{"compound": "gas-phase reaction HfHCl3 → HfHCl2 + Cl", "method": "a collision-limit estimate on ωB97M(2)//PBE0-D3(BJ)", "remark": "not checked against measurements", "common logarithm of an upper bound on the high-pressure-limit rate constant in s⁻¹ at 200 °C": -40.3, "common logarithm of an upper bound on the high-pressure-limit rate constant in s⁻¹ at 300 °C": -30.3, "common logarithm of an upper bound on the high-pressure-limit rate constant in s⁻¹ at 400 °C": -23.2}